DFT results

Formula, System, Functional, Remark, Result
Ag substituting for Al at the (211) twin boundary in θ-CuAl2, "substituting for Al 1.5 Å from the boundary plane, one solute atom per 0.74 nm²", r²SCAN, not checked against measurements, impurity segregation energy with respect to a substitutional lattice site in bulk CuAl2 (negative if bound) -0.29 eV
Sn substituting for Al at the coincidence interface of Al-terminated θ-CuAl2(001) with two sheets of graphene, "substitution at the most open Al site, coverage one solute per 1.08 nm², 3:20 surface-cell coincidence, twist 15°, graphene strained 3.5%/-0.4%", r2SCAN+rVV10, "not checked against measurements; an idealized interface, with no sites tried inside the graphene", impurity segregation energy with respect to a substitutional lattice site in bulk CuAl2 (negative if bound) -0.75 eV
Co substituting for Al at the coincidence interface of Al-terminated θ-CuAl2(001) with Ti(0001), "one solute atom per 1.08 nm², matched at 3:15 surface cells, rotated by 15°, Ti strained by 0.1% and -3.6%", RPBE, "not checked against measurements; an idealized interface, with no sites tried inside the Ti; the partner has distorted; may depend strongly on the coverage; the interface was relaxed in a higher electronic state", "segregation energy at the most stable site, relative to a substitutional site in bulk CuAl2 (negative = favorable segregation) -0.97 eV"
Mn substituting for Cu at the coincidence interface of Al-terminated θ-CuAl2(001) with Ta-terminated WC-type TaN(0001), "one solute atom per 1.08 nm², matched at 3:15 surface cells, rotated by 15°, TaN strained by 0.1% and -3.7%", PBEsol, "not checked against measurements; an idealized interface, with no sites tried inside the TaN", "segregation energy at the most stable site, relative to a substitutional site in bulk CuAl2 (negative = favorable segregation) -0.31 eV"
"Sn substituted at Cu sites of the θ-CuAl2(001)/TiN(001) coincidence interface, Al-terminated on the θ-CuAl2 side", "one impurity atom per 0.72 nm², near-coincidence match of 1:4 surface cells, in-plane rotation 0°, misfit accommodated by straining TiN 0.3% and 0.3%", RPBE, "not checked against measurements; an idealized interface, with no sites tried inside the TiN; the solute relaxes over 1 Å off that site", "segregation energy at the most stable site, relative to a substitutional site in bulk CuAl2 (negative = favorable segregation) -0.09 eV"